Computed values

optPBE-vdW predicts that rhombohedral In5 N3 P2 (R3m) has an electronic density of states near the Fermi level (within about 0.2 eV) of 0.076 states/eV per atom.

BEEF-vdW gives the (010) face of orthorhombic Co3 Si1 (Cmcm) (7.3 Å thick) an electronic density of states near the Fermi level (within about 0.2 eV) of 1.028 states/eV per atom, a spin polarization near the Fermi level of -44.67 % and a maximum site-projected spin moment of 1.798 μ_B.

r²SCAN+SOC predicts that the (100) face of tetragonal Pd1 Sb1 Sr1 (I41md) (11.2 Å thick) has an electronic density of states near the Fermi level (within about 0.2 eV) of 0.481 states/eV per atom.

vdW-DF-C09 gives the (0001) face of trigonal Ga2 Mn2 Sn1 (P-3m1) (9.9 Å thick) an electronic density of states near the Fermi level (within about 0.2 eV) of 0.845 states/eV per atom, a spin polarization near the Fermi level of -38.37 % and a maximum site-projected spin moment of 2.784 μ_B.